DFT results

At the HSE06 ΔSCF on r²SCAN+rVV10 geometries level, a Si atom (in C3H8ClOSi; bonded to O, C and Cl, and to O of the surface) of the adsorbed product of the step O-Si(nPr)Cl2* + H2O → O-Si(nPr)Cl(OH)* + HCl (earlier: Si(nPr)Cl3 binds at O-H and loses Cl as HCl) on α-cristobalite SiO2(101) with 4.9 single silanols per nm² (coverage 0.61 per nm²) (remark: not checked against measurements; the product may have lower forms) shows a core-level Si 2p3/2 binding-energy shift (relative to Si bonded to C and 3 Cl in gaseous Si(nPr)Cl3) of -0.93 eV. At the LAK on r²SCAN geometries level, an O atom (bonded to 2 In and 1 Zn; 3.02 Å from the defect) at an O vacancy holding two H (charge +2; as one H on metal and a hydroxyl; the missing O was bonded to 4 In and 1 Zn; nearest metals Zn at 2.0 Å, In at 2.3 Å, In at 2.6 Å, In at 2.7 Å and In at 2.8 Å) in amorphous oxide of In and Zn in the atomic ratio 5:1 (remark: such values missed their lab check; a learned potential made the glass) shows a ¹⁷O quadrupole coupling C_Q (eQV_zz/h) of 4.55 MHz. According to rev-vdW-DF2, an ordered monolayer of the carboxylic acid C9H18O2 (R-COOH → RCOO* + ½ H2, R = octyl) on clean Ru(0001) single-crystal surface (remark: not checked against measurements; a small difference, which magnifies errors) has an incremental reaction energy per added molecule (3.97 → 4.54 nm⁻², negative if exothermic) of -2.5 eV and an incremental reaction energy per added molecule (4.54 → 5.29 nm⁻², negative if exothermic) of -1.2 eV. According to ωB97M-V//ωB97X-D3(BJ), gaseous Ti(SH)4 (name: tetrakis(sulfanyl)titanium) has a S 3p character of the orbital vacated on vertical ionization of 93 %, a Ti 3d character of the orbital vacated on vertical ionization of 5 % and an rms radius of the orbital vacated by ionization without geometry relaxation of 2.2 Å. At the GGA-PBEsol level, wurtzite-structure ZnO with 25% of its cation sites occupied by Be ((0001) film, -3% biaxial strain, one Zn₃₆Be₁₂O₄₈ SQS) (remark: not checked against measurements) shows a static dielectric constant perpendicular to c at fixed strain of 8.59 and an ε33^S (static) of 10.64. At the RPBE on rev-vdW-DF2 geometries level, single Ni atom on freestanding 1H-TaS₂ monolayer with an S divacancy formed by removing the top and bottom S atoms of one column (remark: not checked against measurements) shows an energy barrier for passing through the monolayer from the landing site of 1.06 eV. At the r²SCAN level, a substitutional fluorine impurity (F_O) in amorphous In-Ga-Zn-O of composition In:Ga:Zn = 3:2:1 (for EF at the conduction band minimum and ½F₂ and ½O₂ reservoirs, at the oxygen site formerly bound to gallium at 1.85 and 1.97 Å and indium at 2.25 and 2.63 Å) (remark: a learned potential made the glass; not checked against measurements; one site in one model; in a larger cell the conduction band may take its electrons) shows an energy of formation for charge state -1 of 0.98 eV. At the r²SCAN + spin-orbit coupling level, NiPdSi (space group P-62m) (r2SCAN lattice parameters and atomic positions) shows a ballistic conductance per unit area across the (0001) plane of 0.444 ×10¹⁵ S/m², a ballistic conductance per unit area across the (10-10) plane of 0.356 ×10¹⁵ S/m², a ballistic conductance per unit area across the (11-20) plane of 0.363 ×10¹⁵ S/m² and a ballistic conductance per unit area across the (10-11) plane of 0.413 ×10¹⁵ S/m². According to r²SCAN-D4/SMD//B3LYP-D4, Si–N bond cleavage by HF₂⁻ at Si(NH₂)₂-NH in the Si(NH₂)₂NH(SiH₂NH) ring (silicon nitride cluster model) in aqueous solution (3 additional explicit water molecules, 1 M etchant, associative mechanism) (remark: this method missed its lab check) has a ΔG of the reactant complex vs. separated reactants (25 °C) of 21.7 kJ mol⁻¹, a G_rel of the 1st TS (forming Si–F bond, 25 °C, zero at separated reactants) of 33.9 kJ mol⁻¹, a ΔG of the first intermediate (adduct) vs. separated reactants at 25 °C of -32.7 kJ mol⁻¹, a second-intermediate free energy referenced to the free reactants (adduct, 25 °C) of -49.3 kJ mol⁻¹ and a ΔG(separated reactants → product complex) at 25 °C of -121.2 kJ mol⁻¹. At the LAK on r²SCAN geometries level, an O atom (bonded to 2 In and 2 Ga at 1.90 to 2.34 Å) in amorphous In-Ga-Zn oxide (In:Ga:Zn = 4:2:3) (defect-free, quenched sample 4) (remark: such values missed their lab check; a learned potential made the glass) shows a ¹⁷O quadrupole coupling C_Q (eQV_zz/h) of 3.25 MHz. At the transition-state theory on optB88-vdW//r²SCAN+rVV10 level, the reaction [Cl]* + Ru(EtCp)2 → EtCp* + [Cl]Ru(EtCp) (Ru(EtCp)2 = bis(ethylcyclopentadienyl)ruthenium) at a full inhibitor layer of dichlorodimethylsilane (bound by SiMe2Cl2 → SiC2H6Cl* + Cl*; 1.7 per nm²) on bare TiN(100) surface (1.78 nm² supercell, gas pressure 10 Pa) (remark: not checked against measurements; no saddle was found; the products lie above the transition state; with estimated vibrations) shows a log10 of the reaction probability per surface collision at 250 °C of -29.3. According to transition-state theory on HSE06-D3(BJ)//r²SCAN+rVV10, the reaction O-[C5H13O2Si]* + Hf(MeCp)2Me(OMe) → O-Hf(MeCp)2(OMe)* + [C5H13O2Si]Me* (Hf(MeCp)2Me(OMe) = methoxo(methyl)bis(methylcyclopentadienyl)hafnium) at a full inhibitor layer of trimethoxy(propyl)silane (bound by Si(nPr)(OMe)3 + H* → SiC5H13O2* + CH4O; 2.5 per nm²), less one molecule per cell, on non-crystalline HfO₂ with 6.7 surface OH groups per square nanometer (1.19 nm² supercell, gas pressure 10 Pa) (remark: not checked against measurements; a spectator ligand has slipped on or left its metal; an unconfirmed saddle; one patch of a glass that a learned potential made; with estimated vibrations) has a log10 of the rate constant from the adsorbed state in s⁻¹ at 250 °C of -10.4. At the r²SCAN level, an O atom (bonded to 3 In and 1 Zn; 3.83 Å from the defect) at interstitial H (charge +1; as a hydroxyl; nearest metals In at 2.5 Å, In at 2.6 Å, In at 2.7 Å, In at 2.7 Å and In at 3.0 Å) in amorphous phase of In-Ga-Zn-O with 5:1:3 cation stoichiometry (remark: such values missed their lab check; a learned potential made the glass) shows a ¹⁷O quadrupole coupling C_Q (eQV_zz/h) of 3.59 MHz and an electric-field-gradient (EFG) asymmetry η of 0.31. According to ωB97M-V//ωB97X-D3(BJ), the gas-phase dissociation TiCp(NMe2)⁻ → TiCp⁻ + NMe2 (remark: not checked against measurements; a ground state's spin is unsure; more diffuse functions might bind the anion more) has a D(0 K) of 3.15 eV. According to r²SCAN+rVV10, Sc-doped polar orthorhombic Hf₀.₅Zr₀.₅O₂ (Pca2₁) with Sc on 12.5% of cation sites and charge-compensating vacancies on 3.12% of O sites (zero stress, one Hf₁₄Zr₁₄Sc₄O₆₂ special quasirandom structure (SQS)) (remark: not checked against measurements) has a mean electronic dielectric constant of 4.80. According to rev-vdW-DF2, the dissociation of Al(CH₃CH(CH₂)CH₃)Cl* into AlCl* and CH₃CH(CH₂)CH₃* on Al-terminated γ-TiAl(110) (remark: this method missed its lab check) has a transition-state energy relative to the adsorbed reactant of 0.41 eV.